Calculated properties

AM05 gives Zn_Ga in Bi4GaIn3 (P-43m) (1 in 4) (remark: doubtful: it includes the strain energy of another functional's geometry) a substitution energy of 0.13 eV.
r2SCAN predicts that Te substituting for I in ZrIBr2 (Ama2) (1 in 8) (remark: doubtful: it includes the strain energy of another functional's geometry) has a substitution energy of 0.28 eV.
r2SCAN predicts that Zn_Ga in Ca2GaMg3 (R-3m) (1 in 4) has a substitution energy of 0.41 eV.
OFR2 predicts that Bi_Mo in Al5Mo (R-3c) (1 in 8) (remark: doubtful: it includes the strain energy of another functional's geometry) has a substitution energy of 5.08 eV.